Computed values

Hg<sub>3</sub>Te<sub>2</sub>I<sub>2</sub> in R32, no. 155 by rev-vdW-DF2 -> net magnetic moment μ 0.00 Bohr magnetons per atom